Calculated properties

* Ir₃AuAlB₇ in Pm: PET-OMat-S (machine-learned potential) lowest Γ-point phonon frequency excluding acoustic modes (imaginary reported as negative) 39.41 1/cm
* CaTa₂Pb₂ in P4/nmm: MACE-MPA-0 (machine-learned potential) lowest Γ-point phonon frequency excluding acoustic modes (imaginary reported as negative) 38.31 1/cm